Formula, System, Functional, Remark, C_Q(¹⁷O) [MHz]
InGaZnO₄ in the amorphous state, "O atom (bonded to 2 In, 1 Ga and 1 Zn; 3.60 Å from the defect) at interstitial H (charge +1; as a hydroxyl; nearest metals Zn at 2.3 Å, In at 2.5 Å, Zn at 2.6 Å, Ga at 2.6 Å and Zn at 2.8 Å)", LAK on r²SCAN geometries, "such values missed their lab check; a learned potential made the glass; the sign means little, as η is near 1", 2.60